cristobalite-like germanium(IV) selenide [I$\bar{4}$2d, No. 122], Pt$_\text{Ge}$ by DD-RSH-CAM (remark: a further charge may be stable; a lower state may be missing) => most positive stable charge 1 e
hydroxylated m-HfO$_2$($\bar{1}$11) with 2.3 terminal and 2.3 bridging OH groups per nm², reaction O-H* + W(NtBu)2(NMe2)2 → O-W(NtBu)2(NMe2)* + HNMe2 (first ligand exchange), 1.31 nm² cell by r2SCAN+rVV10 => W-O bond length of the newly formed bond in the product 1.92 angstrom
O-deficient site (V_O) with added Se close to the a-Al$_2$O$_3$/a-InGaZnO$_4$ interface, 0.2 Å into the amorphous InGaZnO4 from interface 1 by DFT-r2SCAN (remark: one site in one model; the glass itself may hold the carrier; the passivant doesn't stay bonded at the defect; includes a wider rearrangement of the stack; an unsure charge correction; its depth differs with its charge; the same calculation in HSE06 missed its lab check) => (+6/+4) charge transition level above the VBM of amorphous InGaZnO$_4$ 0.32 eV
cubic BN (F-43m) with C/(C+N) = 1.56% (1.3×10²¹ cm⁻³), periodic array of neutral dopants, at the undoped r2SCAN lattice, site symmetry 3m, no spin-orbit coupling by LAK on r2SCAN geometries (remark: not checked against measurements; another form is close in energy, and other methods may prefer it) => dopant-induced VB edge shift (host-core reference) 0.097 eV, fraction of spectral weight preserved at the valence band edge 79 %, percentage contribution of carbon to the valence band maximum (VBM) 6.4 %, VBM spin splitting (minority − majority) -0.104 eV, doping-induced conduction band edge shift (aligned at the host cores) 0.039 eV, band-unfolding weight of the CBM state 100 %
elementary step CNH$_2$* → NH$_2$* + C* on RuAl(110) with mixed Al/Ru termination by optB88-vdW//rev-vdW-DF2 (remark: the same calculation in rev-vdW-DF2 missed its lab check) => activation energy (E$_a$) relative to the adsorbed reactant state 1.19 eV
rocksalt MgO with 1 Nb_Mg and 3 Li_Mg per 16 f.u., lowest arrangement found, stress-free, space group Fmm2, pseudocubic axes a ≤ b ≤ c by DFT (LDA) (remark: the same calculation in PBEsol on the r2SCAN+rVV10 structure missed its lab check) => optical dielectric constant along the a axis 3.45, high-frequency relative permittivity ε$_∞$ in the b direction 3.45, high-frequency dielectric constant along c 3.45
a-In–Ga–Zn–O with cation ratio In:Ga:Zn = 2:1:3, 36 Zn atoms, defect-free, quenched sample 3 by r2SCAN with semicore states (remark: such values missed their lab check; a learned potential made the glass) => mean absolute ⁶⁷Zn quadrupolar coupling constant C_Q over all sites 23.5 MHz, mean abs(C_Q) of ⁶⁷Zn (31 sites, Zn–O CN = 4) 22.2 MHz
near-interface V_O in a HfO$_2$/SiO$_2$/Si(110) heterostructure, 0.2 Å into the amorphous SiO2 from interface 1, the upper (110) face of Si against SiO2, at a site bonded to 2 Si by HISS (remark: one site in one model; one charge is only metastable; not converged with the cell's size; the same calculation in HSE06 missed its lab check) => defect level (+2/0) above E$_V$ of silicon -1.06 eV, defect level (0/-2) above E$_V$ of silicon 2.54 eV, defect level (-1/-2) above E$_V$ of silicon 1.69 eV
a single Pt adatom on Ta(110) under 1.5% of biaxial compression by DFT-PBEsol (remark: not checked against measurements) => activation energy for adatom hopping along the easiest direction 0.649 eV
diffusion of the Mo vacancy along the coincidence interface of tetragonal MoSi2(110) with Ti-terminated TiN(111), matched at 4:9 surface cells, rotated by 0.1°, TiN strained by 0.9% and 0.6% by DFT-PBEsol (remark: the same calculation in r2SCAN missed its lab check; an idealized interface) => barrier height for diffusive migration along [$\bar{1}$11] 4.06 eV, E$_a$ for in-plane migration perpendicular to [$\bar{1}$11] 4.06 eV, migration barrier along the easiest direction, referenced to bulk -1.56 eV, migration barrier in the easiest direction minus the bulk's, plus the segregation energy -3.35 eV
silicon diffusion toward the stepped Mo(321) surface from below, 1.8 Si atoms/nm², from its most stable site 2.15 to 4.3 Å deep to that on the surface by RPBE on rescaled rev-vdW-DF2 geometries (remark: not checked against measurements; metastable, as a structure with a displaced host atom lies over 1 eV lower; a whole plane shifted sideways, so it may depend on the slab's size; a lower route may have been missed; the saddle leads to a state with a displaced host atom; not the effective barrier, as the route passes a lower minimum that would trap the atom) => energy of the saddle point relative to the starting site, without zero-point energy 0.05 eV
•Si≡O3 defect near the interface of SiO$_2$ on Si-strained Si$_{0.75}$Ge$_{0.25}$(001), 3.6 Å into the amorphous SiO2 from interface 2, total charge 0, reaction: Si-H + H2S → Si-SH + H2 by HSE06 + transition-state theory with a kT/h prefactor (remark: one path at one site in one model; the products have a lower arrangement; not checked against measurements) => decadic logarithm of the ZPVE-corrected rate constant of the reverse reaction in s⁻¹ at 125 °C -11.5, decadic logarithm of the ZPVE-corrected rate constant of the reverse reaction in s⁻¹ at 400 °C -1.3
Pt(OH)(CH3C(NCH3)2) + e⁻ → Pt(OH)⁺ + CH3C(NCH3)2 + 2 e⁻, gas phase, Me-amd: N,N'-dimethylacetamidinato by PBE0-D3(BJ)//ωB97X-D3(BJ) (remark: not checked against measurements) => thermochemical threshold at 0 K 12.99 eV
α-cristobalite SiO$_2$(101) with 4.9 single silanols per nm², after adding 2.5 HF per nm², one impact of a neutral 25 eV Ar atom, incident along the normal, aimed at a point 0.1 Å from the highest Si atom, on a line that passes 0.65 Å from F 0.4 Å above the top and 0.10 Å from Si 1.1 Å below the top, slab at 0 K, at the moment of the greatest force on the projectile by HSE06 on r2SCAN geometries (remark: not checked against measurements; one trajectory, not a mean) => potential energy referenced to the undisturbed surface and a distant projectile 8.13 eV
3C-carborundum [F$\bar{4}$3m, No. 216], Zn$_\text{Si}$, 3C polytype, charge +1, spin 3/2, about Td symmetry, nucleus: C with 4 Si at 1.88 to 1.89 Å, 6.02 Å from the atom with the most spin, mean of 12 alike by DD-PBE0 on HSE06 geometries => isotropic HFCC for ¹³C 0.36 MHz, ¹³C anisotropic hyperfine parameter b (A∥ = a + 2b) 0.47 MHz, net spin within the atom's Voronoi cell 0.012 electrons
elemental ruthenium [Fm$\bar{3}$m, No. 225], in hydrostatic tension by RPBE => hydrostatic stress σ$_h$ (tension positive) at 0.8% average linear strain 6.53 GPa, hydrostatic stress σ$_h$ (tension positive) at 2% average linear strain 14.9 GPa
amorphous InZnO_x (In/Zn = 1/3), Zn atom (bonded to 4 O; 2.43 Å from the defect) at interstitial H (charge -1; as a hydroxyl; nearest metals Zn at 2.3 Å, Zn at 2.4 Å, Zn at 2.4 Å, In at 2.7 Å and Zn at 2.8 Å) by DFT-r2SCAN (remark: such values missed their lab check; a learned potential made the glass; it may ionize in a larger cell; metals trap two of the electrons, and in HSE06 such forms are almost never as stable as charge +1; includes a lasting rearrangement of the glass) => nuclear quadrupole coupling constant C_Q of ⁶⁷Zn -15.9 MHz, quadrupole asymmetry parameter η 0.82
the first intermediate in the aqueous cleavage of the Si-N bond of Si(NH2)2-NH in the ring Si(NH2)2NH(SiH2NH)3 (a cluster model of silicon nitride) by HF2⁻, 3 further explicit waters, etchant at 1 mol/L, associative path; at this point: adduct by B3LYP-D4/C-PCM => Si–N_LG distance (LG: leaving group) 1.756 angstrom, length of the new Si-F bond 1.757 angstrom, new bond–leaving group bond angle 89 degrees
gas-phase ligand exchange between IrF$_6$ and GeH$_4$ to form IrHF$_5$ and GeH$_3$F by ωB97X-D3(BJ) => entropy of reaction at 298 K and 1 bar 47.1 J/(mol K), change in zero-point energy on reaction 1.1 kJ mol⁻¹
α-Ga2O3 (R-3c) with Sn on 3.12% of the Ga sites (1.3×10²¹ cm⁻³), periodic array of neutral dopants, at the undoped r2SCAN lattice, site symmetry 3 by DFT-r2SCAN (remark: not checked against measurements) => average distance from Sn to its nearest neighbors 2.062 angstrom, smallest interatomic separation between Sn and its nearest neighbors (NN) 2.010 angstrom, longest first-neighbour distance around the tin atom 2.113 angstrom, distance of Sn from the ideal lattice position 0.00 angstrom, avg. NN bond length of the replaced host atom (undoped) 1.999 angstrom
α-In$_2$Se$_3$-type Ga$_2$SSe$_2$ QL, atomic order S-Ga-Se-Ga-Se (bottom first), the polar form is the one with its fourfold metal below, uniform polarization reversal at fixed lattice, starting with the fourfold metal below and sixfold above, s is the path length over all atoms by r2SCAN+rVV10 (remark: not checked against measurements) => energy along the path relative to s = 0, at s = 4.3 Å 31.6 meV per 5-atom cell
O vacancy plus H close to the interface between amorphous Al$_2$O$_3$ and β-phase Ga$_2$O$_3$($\bar{2}$01), 3.3 Å into the β-Ga2O3 from interface 1 by DFT-r2SCAN (remark: one site in one model; the passivant doesn't stay bonded at the defect; not checked against measurements) => energy gain on capture of a free H atom (positive if bound) without change of the charge state +2 1.72 eV, binding energy (positive if bound) relative to a free H atom (Fermi level at the VBM of β-Ga2O3) 3.84 eV
amorphous GaZnO_x (Ga/Zn = 1/2), O atom (bonded to 2 Ga and 1 Zn; 3.83 Å from the defect) at interstitial H (charge -1; as a hydroxyl; nearest metals Zn at 2.3 Å, Zn at 2.4 Å, Zn at 2.6 Å, Zn at 2.7 Å and Ga at 3.0 Å) by HSE06 on r2SCAN geometries (remark: such values missed their lab check; a learned potential made the glass; metals trap two of the electrons, and in HSE06 such forms are almost never as stable as charge +1; includes a lasting rearrangement of the glass) => C_Q(¹⁷O) 5.24 MHz
the gas-phase dissociative ionization e⁻ + W(CO)5(thf) → W(CO)5⁺ + THF + 2 e⁻, thf: tetrahydrofuran by B2GP-PLYP-D3(BJ)//ωB97X-D3(BJ) (remark: not checked against measurements) => thermochemical threshold at 0 K 9.84 eV